DFT results

ordered Hg0.75Zn0.25S, thin (010)-oriented layer, slab thickness of about 8 Å, surface indexed in the ordered cell by LDA => electron affinity 4.77 eV
tetragonal MoPt5Cu4 [P4/mmm], (110) surface, 3.9 Å thick film by PBEsol => surface energy 2.32 J/m2
hexagonal ZrTaAlC [P6_3mc], (10-10) surface, 8.2 Å thick film by r2SCAN => density of states within about 0.2 eV of the Fermi level 0.556 states/eV per atom
monoclinic RbCuTe3 [C2/c], (001) surface, 11.5 Å thick film by r2SCAN => mean distance to the nearest neighbour 2.819 Å, distance between the film's outermost nuclei 10.65 Å, shortest distance between two atoms 2.556 Å
InVSe2 [P-6m2], (11-20) surface, 8.2 Å film by r2SCAN => density of states within about 0.2 eV of the Fermi level 0.542 states/eV per atom
trigonal Ta5VCN5 [P3m1], neutral vanadium-site vacancy (v_{V}), 48 atoms per supercell by r2SCAN => mean outward shift of the defect site's first shell of neighbours 0.115 Å, largest shift of a host atom 0.157 Å
MgPtCuIn [F-43m], (110) surface, 11.2 Å film by LDA => work function 4.44 eV
orthorhombic HfNb2IrO8 [Cmmm], (010) surface, 10.2 Å thick film by vdW-DF2 (remark: doubtful: it includes the strain energy of another functional's geometry) => surface energy 0.77 J/m2
tetragonal RhCo2 [P4/nmm], (100) surface, 6.5 Å thick film by r2SCAN (remark: doubtful: it includes the strain energy of another functional's geometry) => surface energy 2.43 J/m2
monoclinic UTi2O6 [C2/m], (110) surface, 13.7 Å thick film by optPBE-vdW (remark: doubtful) => density of states within about 0.2 eV of the Fermi level 0.569 states/eV per atom, spin polarisation near the Fermi level 92.21 %
tetragonal TiVAs [P4/nmm], (100) surface, 7.1 Å thick film by vdW-DF2 => calculated band gap 0.00 eV
tetragonal ordered Zr0.8Ti0.2C [I4/mmm], (110) surface, 9.2 Å thick film by EV93 => work function 3.36 eV
HfZr2PtTe8 [P3m1], Bi substituting for Te (site 3 of 8), 1 in 32 by MACE-MPA-0 (machine-learned potential) (remark: doubtful: it includes the strain energy of another functional's geometry) => substitution energy 1.46 eV
tetragonal Pd3NiSe4 [P4_2/m], Pd-site Sb (Sb_{Pd}) (site 1 of 2), 1-in-12 replacement by r2SCAN => substitution energy 0.76 eV
VCoNi2Si5 [Imm2] by PBEsol => bulk modulus 181 GPa
wolframite-type ScTaO4 [P2/c] by LDA (remark: doubtful: it includes the strain energy of another functional's geometry) => formation energy -3.68 eV/atom